First-principles data

the gas-phase dissociative ionization e⁻ + ZnEt2(SMe2) → ZnEt(SMe2)⁺ + C2H5 + 2 e⁻ was studied in B2GP-PLYP-D3(BJ)//ωB97X-D3(BJ) (remark: not checked against measurements), where its minimum energy thermochemically required for the reaction at 0 K equals 7.73 eV.
a vertical heterostructure of one PtSe2 monolayer on one polar α-In2Se3-type Ga2S3 monolayer (1×1 on 1×1 cells, the polar layer strained to fit, the polar layer's dipole towards PtSe2, which lies on its fourfold side) was studied in r²SCAN+rVV10 (remark: not checked against measurements), where its VBM relative to the vacuum level above (at 0.21 of the way from Γ to K) equals -5.950 eV, its layer 1 character of the valence-band maximum (bottom layer = 1) equals 18 %, its layer 2 character of the valence-band maximum (bottom layer = 1) equals 82 %, its EC − E_vac (vacuum above, CBM at k = Γ + 0.44(M − Γ)) equals -4.360 eV, its CBM weight on layer 1 from the bottom equals 3 % and its CBM weight on layer 2 from the bottom equals 97 %.
A Zn atom (bonded to 4 O; 3.62 Å from the defect) at an O vacancy holding one H (charge -1; as H on metal; the missing O was bonded to 2 In, 1 Ga and 1 Zn; nearest metals In at 2.1 Å, Zn at 2.1 Å, Ga at 2.1 Å, In at 2.2 Å and Zn at 3.3 Å) in amorphous In-Ga-Zn-O (In:Ga:Zn = 2:1:3) was studied in r2SCAN meta-GGA (remark: such values missed their lab check; a learned potential made the glass; metals trap two of the electrons, and in HSE06 such forms are almost never as stable as charge +1; includes a lasting rearrangement of the glass), where its QCC C_Q for Zn-67 equals -21.7 MHz and its asymmetry parameter η of the electric field gradient tensor equals 0.62.
The reaction O-H* + MoOF4 → O-MoF4(OH)* on methylated a-SiO2 slab modeling SiOCH, bearing 2.8 Si-CH3 groups and 1.4 OH groups per nm² (1.45 nm² cell) was studied in HSE06-D3(BJ)//r²SCAN+rVV10 (remark: not checked against measurements; one patch of a glass that a learned potential made; the slab may have a lower form), where its ΔEr for forming the adsorbed products from the non-interacting reactants equals -0.24 eV.
The reaction Ti(HCOO)* + HCOOH(g) → Ti(HCOO)2* + H* (on O) at a top Ti atom (originally bonded to 5 O) on clean (101) surface of anatase TiO2 (1.55 nm² cell) was studied in rev-vdW-DF2//r²SCAN+rVV10 (remark: not checked against measurements; a state may be metastable), where its reaction energy for uptake of the ligand equals -0.78 eV.
Within LAK + Boltzmann transport with a constant relaxation time, trigonal YAl2Si2 (space group P-3m1) (r2SCAN structure) (remark: the same calculation in r2SCAN missed its lab check on Hall coefficients for a constant mean free path; so anisotropic that a polycrystal's value can lie far from the mean) is found to have an initial slope dρ_H/dB of the ordinary Hall resistivity for B ∥ a at 295 K (negative if electron-like) of -0.877 ×10⁻¹⁰ m³/C, an ordinary weak-field Hall coefficient at 295 K with the field along the c axis (negative for electron-like carriers) of -2.20 ×10⁻¹⁰ m³/C and a direction-averaged ordinary low-field Hall coefficient RH at 295 K (negative for electrons) of -1.32 ×10⁻¹⁰ m³/C.
Within PBE0-D3(BJ)//ωB97X-D3(BJ), gaseous Ru(acac)⁺ (triplet, cation of: (acetylacetonato)ruthenium) (remark: the singlet is spin-contaminated, so the true gap is probably about twice this) is found to have a ΔE_elec(singlet − triplet) of 0.38 eV.
Within ωB97M-V//PBE0-D3(BJ), the gas-phase reaction Fe(CO)4(py) → Fe(CO)3(py) + CO (py: pyridine) (remark: this method missed its lab check; unsure, as CCSD(T) disagrees; a ground state's spin is unsure) is found to have a bond strength as the dissociation enthalpy at T = 298 K of 97.9 kJ/mol, a Gibbs free energy of reaction at 298 K and 1 bar of 40 kJ/mol, a Gibbs free energy of reaction at 500 K and 1 bar of 1 kJ/mol and a Gibbs free energy of reaction at 700 K and 1 bar of -38 kJ/mol.